First-principles data

GaAs, zinc–vacancy defect pair (Zn_{Ga}–V_{Ga}), net spin moment: 2 μB for charge 0, 1 μB for charge -1 / HSE06 hybrid DFT (remark: the same atoms are lower as another defect; it has rearranged away from the named sites; such energies were too low in their lab check) / vertical PL energy, conduction band electron captured by the defect at q = 0: 0.28 eV / vertical photoionization energy for electron emission from charge state -1: 1.33 eV / vertical valence-band-to-defect transition energy, initial charge 0: 1.07 eV
inward diffusion of S at the Al-terminated (110) surface of the γ phase of TiAl, indices of the four-atom cell, 1.5 S atoms/nm², from its most stable site up to 2.15 Å deep to that 2.15 to 5 Å deep / r2SCAN+rVV10 + harmonic transition-state theory on rescaled rev-vdW-DF2 geometries and vibrations (remark: not checked against measurements; the slab may have a lower magnetic state; metastable, as a structure with a displaced host atom lies lower) / base-10 logarithm of the rate constant in s⁻¹ at 200 °C: -13.4 / base-10 logarithm of the rate constant in s⁻¹ at 300 °C: -8.8 / base-10 logarithm of the rate constant in s⁻¹ at 400 °C: -5.5
amorphous indium gallium zinc oxide with an atomic ratio of In:Ga:Zn = 1:1:4, O atom (bonded to 1 In, 1 Ga and 1 Zn; to 1 In, 1 Ga and 2 Zn without the defect; 2.86 Å from the defect) at an O vacancy holding one H (charge +1; as H on metal; the missing O was bonded to 1 In and 2 Zn; nearest metals Zn at 1.7 Å, Zn at 1.7 Å, Zn at 2.8 Å, In at 3.0 Å and In at 3.3 Å) / r2SCAN meta-GGA (remark: such values missed their lab check; a learned potential made the glass; includes a lasting rearrangement of the glass) / C_Q(¹⁷O): 3.49 MHz / quadrupole asymmetry parameter η: 0.31
bare InP(110), N atom (in C6H18N3Sn; bonded to 2 C and Sn, and to In of the surface; one of 2 alike) of reacted Sn(NMe2)4 (split into C6H18N3Sn (on In) and C2H6N (on P)), coverage 0.68 per nm² / PBEsol ΔSCF on r2SCAN+rVV10 geometries (remark: its lab check passed, but had no case like this; other products may be lower) / N 1s core ionization energy (relative to the vacuum level of the surface with no adsorbate, calibrated using one experimental peak): 403.12 eV
amorphous In-Ga-O with In:Ga = 1:1, O atom (bonded to 4 In at 2.07 to 2.25 Å), melt-quench model no. 8, without defects / r2SCAN with semicore states (remark: such values missed their lab check; a learned potential made the glass; the sign means little, as η is near 1) / C_Q(¹⁷O): 2.61 MHz
clean Al(111), band of the Mo-F stretch of F bonded to Al and Mo (the 3rd highest in wavenumber of 3 such; one mode per cell) at the reacting site after the step MoF6 → MoF5* + F*, supercell cross-section 1.1 nm² / DFT (PBEsol) (remark: not checked against measurements; the product may have lower forms) / infrared band strength per cell for out-of-plane polarisation: 1.0 km/mol
magnesium and tantalum co-doped tetragonal-phase ZrO2 (P42/nmc), at 6.25% and 12.5% of cation sites, respectively, zero stress, one Zr26Ta4Mg2O64 special quasirandom structure (SQS) / HSE06 hybrid DFT (remark: not checked against measurements; the tetragonal cell is distorted, and is tetragonal only on average) / mean optical dielectric constant: 4.68
baddeleyite (ZrO2), zirconium-site technetium, charge -1, spin 1, about C1 symmetry, nucleus: Zr with 7 O at 2.05 to 2.27 Å, 3.18 Å from the atom with the most spin / HSE06 hybrid DFT (remark: hardly checked against measurements for such a metal; the isotropic part is numerically unsure by about 3 MHz; the isotropic part lacks core polarization) / smallest-magnitude principal value of the ⁹¹Zr hyperfine tensor: -5.73 MHz / A(⁹¹Zr) principal value (middle in magnitude): -6.36 MHz / zirconium-91 principal hyperfine coupling (largest in magnitude): -7.25 MHz
amorphous In-Ga-Zn oxide (In:Ga:Zn = 3:2:1), Ga atom (bonded to 4 O; 3.42 Å from the defect) at an O vacancy (charge 0; the missing O was bonded to 3 In; nearest metals In at 1.9 Å, In at 1.9 Å, In at 2.5 Å, In at 3.0 Å and Ga at 3.4 Å) / HSE06 on r2SCAN geometries (remark: such values missed their lab check; a learned potential made the glass) / C_Q(⁷¹Ga): 17.3 MHz
isolated slab of 7 cation layers cut parallel to the (010) plane of β-Ga2O3 (space group C2/m), 12.2 x 3.0 x 5.8 Å reference cell for hkl, uncovered surfaces / one-shot HSE06 on r2SCAN+rVV10 orbitals and geometries (remark: not checked against measurements; the k-mesh can miss a band edge) / VBM depth below the mean vacuum level of the two faces: 8.23 eV / electron affinity referenced to the mean vacuum level of the two surfaces: 5.04 eV
AlN, magnesium–titanium defect pair (Mg_{Al}–Ti_{Al}), q = -1, S = 1/2, approximate Cs symmetry / r2SCAN on HSE06 geometries / combined contribution of all aluminum atoms to the net spin magnetisation: 0.06 electrons / combined contribution of all magnesium atoms to the net spin magnetisation: 0.00 electrons / combined contribution of all nitrogen atoms to the net spin magnetisation: 0.08 electrons / combined contribution of all titanium atoms to the net spin magnetisation: 0.85 electrons
HCl(ads) → Cl(ads) + H(ads) on RuAl(100) (Al termination) with 5.6 Cl nm⁻² preadsorbed, cell cross-section 1.07 nm^2 / optB88-vdW//rev-vdW-DF2 (remark: the same calculation in rev-vdW-DF2 missed its lab check on clean surfaces' barriers; the search may have missed a lower arrangement of the layer; it binds differently on the clean surface; the clean surface's value is doubtful) / transition-state energy relative to that on the clean surface, both referenced to the gas phase: -0.20 eV
the gas-phase protolysis TiBr3Cl + HCl → TiBr2Cl2 + HBr / CCSD(T)//ωB97X-D3(BJ) (remark: the same calculation in ωB97M-V missed its lab check on transition metals' reaction enthalpies) / H(products) − H(reactants) at 298 K: 3.7 kJ/mol
amorphous SiO2 surface with 4.1 OH groups per nm², band of the rock of CH2 bonded to C and N (mixed with the rock of CH3 bonded to C; rock of CH3 bonded to N; the higher in wavenumber of 2 such; one mode per cell) at the reacting site before the step O-H* + (O)2Hf(NEtMe)2* → (O)3Hf(NEtMe)* + HNEtMe (earlier: Hf(NEtMe)4 binds at O-H and loses NEtMe as HNEtMe, then the grafted group loses NEtMe as HNEtMe to another O-H), supercell cross-section 1.5 nm² / r2SCAN+rVV10 (remark: one small patch, and a learned potential made the glass) / fraction of the band's vibrational character from the assigned motion: 29 %
O/Ru(0001) at θ = 1/4 ML, hcp hollow sites, (2×2), band of the symmetric Pt-C stretch of CH3 bonded to Pt (one mode per cell) at the reacting site after the step Pt(MeCp)Me3 → C9H15Pt* + H* (Pt(MeCp)Me3 dissociates at a C-H bond of the ring's methyl), supercell cross-section 1.0 nm² / DFT (PBEsol) (remark: not checked against measurements; the product may have lower forms) / infrared band strength per cell for out-of-plane polarisation: 17 km/mol
Si(100)-p(2×2) (clean, buckled dimers), C atom (in C5H5; bonded to H and 2 C, and to Si of the surface; one of 2 alike) of the adsorbed product of the step MgCp2 → Mg(C5H5)* + C5H5*, coverage 0.85 × 10¹⁴ cm⁻² / PBEsol ΔSCF on r2SCAN+rVV10 geometries (remark: not checked against measurements; the product may have lower forms; less sure, as electrons probably drifted into a level that the hole pulls down) / ΔBE(C 1s) vs. C bonded to H, 2 C and Mg in MgCp2(g): -0.13 eV
the reaction CF3CHO* → CF3CO* + H* on Ir(111) precovered with 2.9 I per nm², 1.03 nm² cell / r2SCAN+rVV10//rev-vdW-DF2 (remark: not checked against measurements) / reaction energy relative to isolated adsorbed species, without coadsorbate interactions: -0.58 eV
Ga3AlP4 (space group P-43m), aluminum-site erbium, alloy with an ordered atomic arrangement / DD-RSH-CAM / sole stable charge state: 0.00 e
H adatom on Mo(321) precovered with 3.6 N(CH3)2 per nm², cell cross-section 1.11 nm^2 / rev-vdW-DF2 / shortest H–Mo bond length between adsorbate and surface: 1.88 Å
gaseous AlMe2(NiPr2), name: (diisopropylamido)dimethylaluminium / binary-encounter-Bethe (BEB) theory on Hartree-Fock orbitals with an ωB97M-V threshold (remark: this method missed its lab check) / maximum total electron-impact ionization cross section: 27.0 Å²
hydroxyl-covered wurtzite-type ZnO(0001) bearing 5.6 bridge-bonded OH groups per square nanometer, surface Zn atom (bonded to 4 O; 1.3 Å below the adsorbate-free surface's top heavy atom; one of 3 alike) beside intact adsorbed Si2H6, coverage 0.92 × 10¹⁴ cm⁻² / r2SCAN on r2SCAN+rVV10 geometries (remark: the slab has an unscreened polarization field; at best metastable, as a reacted form is lower; a bond of the surface opens) / Bader charge on Zn in the ground state: 1.30 e / Bader charge on Zn in the core-hole state, including the charge of the hole: 1.86 e / difference between the highest and lowest initial-state Zn 2p3/2 shifts of like atoms: 0.15 eV
added Zn atom in a-SrTiO3, in charge state +2, E_F = (E_VBM + E_CBM)/2, averaged over the most favourable site per cell / DD-PBE0 on r2SCAN geometries (remark: not checked against measurements; a learned potential made the glass) / incorporation energy relative to an isolated Zn atom: -2.34 eV
gas-phase reaction Hf(SiH3)4 → Hf(SiH3)3 + SiH3 / a collision-limit estimate on ωB97M-V//PBE0-D3(BJ) (remark: not checked against measurements) / common logarithm of an upper bound on the high-pressure-limit rate constant in s⁻¹ at 400 °C: -1.0
unsupported (001) nanosheet comprising 6 cationic layers of t-HfO2 (P42/nmc), atomic oxygen chemisorbed as peroxide, 1 per side in each 25 Å² surface cell, axes of the 3.6 × 3.6 × 5.2 Å cell / HSE06 on r2SCAN+rVV10 geometries (remark: not checked against measurements; the bare film is only metastable; it may have no barrier to the lower form; only metastable) / adsorption energy per O atom as peroxide, relative to the bare film and O2 (negative if favorable): 0.290 eV / ionization energy shift with respect to the bare film (referenced to the bulk band edge, average of both faces): -0.04 eV
Mo3Si (space group Pm-3n), Cr3Si-type, uniaxial tension along [111], other stress components relaxed / DFT (PBEsol) / true stress at 15% tensile strain: 30.1 GPa / true stress at 17.5% tensile strain: 31.6 GPa / true stress at 20% tensile strain: 31.8 GPa / true stress at 22.5% tensile strain: 31.1 GPa
pristine β-Si3N4(0001), surface Si atom (bonded to 3 N, and to O of the adsorbate; 0.3 Å below the adsorbate-free surface's top heavy atom; Si-N 1.70 to 1.76 Å, Si-adsorbate O 1.77 Å) beside intact adsorbed CO2, coverage 0.67 × 10¹⁴ cm⁻² / r2SCAN on r2SCAN+rVV10 geometries (remark: the surface is metastable, as it has a lower form) / Bader charge on Si in the ground state: 3.06 e / Bader charge on Si in the core-hole state, including the charge of the hole: 2.95 e
monoclinic P21/c Hf0.5Zr0.5O2 (001) sandwiched between N-terminated TiN(111) electrodes under short-circuit conditions, 8 cation planes thick, ordered alloy, clamped to the polar phase's lattice, twofold axis a along the polar phase's long axis, rock-salt TiN strained to fit the film, abrupt single-domain model, at the narrower of its two interfaces / r2SCAN+rVV10 (remark: not checked against measurements; an electrode reconstructed; the film reconstructed here) / film–electrode spacing, measured from the outermost cations to the first electrode plane: 3.04 Å / corrugation of the electrode plane nearest the film: 0.30 Å / total Bader charge in the interface-side half of the electrode slab: -0.20 e/nm² / mean Bader charge q_Bader of the film's outermost O: -1.27 e / maximum O–cation rumpling at the film's termination (positive for O outward): 0.86 Å
gas-phase oxygen atom transfer reaction RuCl4 + N2O → RuOCl4 + N2 / r2SCAN-D4//ωB97X-D3(BJ) (remark: the same calculation in ωB97M-V missed its lab check on transition metals' reaction enthalpies; a ground state's spin is unsure) / H(products) − H(reactants) at 298 K: -141.1 kJ/mol
O_i in a-In-Zn-O (In:Zn = 1:1), where, in charge state 0, a peroxide bond joins an O lying 1.96 and 2.09 Å from two Zn atoms to an O lying 2.06 Å from Zn and 2.13 Å from In / HSE06 hybrid DFT (remark: a learned potential made the glass; not checked against measurements, and a related check on crystals missed; a single hole may be bound too weakly; one site in one model) / effective correlation energy U_eff: -1.11 eV
substitutional vanadium on an titanium site in a-TiB2, mean of the per-site values / r2SCAN meta-GGA (remark: not checked against measurements; a learned potential made the glass; sites were chosen for an easy hop of the host's atom) / E_bind to an adjacent Ti vacancy (> 0 for attraction): -0.06 eV / migration barrier into a neighboring Ti vacancy: 1.94 eV / excess activation energy of vacancy-mediated hopping over Ti's own (hop barrier difference less vacancy binding): 0.28 eV
amorphous InGaZnO4 with 6.9 OH per nm², N atom (in C6H19N3OTa; bonded to 2 C and Ta; one of 2 alike) of the adsorbed product of the step O-Ta(NMe2)4* + H2O → O-Ta(NMe2)3(OH)* + HNMe2 (earlier: Ta(NMe2)5 binds at O-H and loses NMe2 as HNMe2), coverage 0.86 per nm² / r2SCAN ΔSCF on r2SCAN+rVV10 geometries (remark: its lab check passed, but had no case like this; one small patch, and a learned potential made the glass; the surface is metastable, as it has a lower form; the product may have lower forms) / N 1s core ionization energy (relative to the vacuum level of the surface with no adsorbate, calibrated using one experimental peak): 402.69 eV
unmodified NiAl (110) surface, ordered monolayer of the phosphonic acid C7H9O3P (R-PO(OH)2 → RPO3H* + ½ H2, R = benzyl), areal density 4.33 nm⁻², 2-molecule supercell / BEEF-vdW on rev-vdW-DF2 geometries (remark: this kind of calculation missed its lab check; such changes were mostly too negative) / work-function modification Δϕ due to the coating: -1.61 eV